Calculated properties

C vacancy near the SiO2/4H-SiC interface, with SiO2 on both polar faces, 4H-SiC(000-1) C face against SiO2, interface 2, 0.6 Å into the 4H-SiC, 4 Si nearest neighbours by DFT-HSE06 (remark: one site in one model; this method missed its lab check) => vertical level above valence band of 4H-SiC (charge 0 to -1) 3.59 eV, relaxation energy after the vertical transition (charge 0 to -1) 0.64 eV, vertical level above valence band of 4H-SiC (charge -1 to 0) 2.16 eV, relaxation energy after the vertical transition (charge -1 to 0) 0.79 eV, mass-weighted displacement ΔQ between the charge states (0/-1) 2.7 amu^½ Å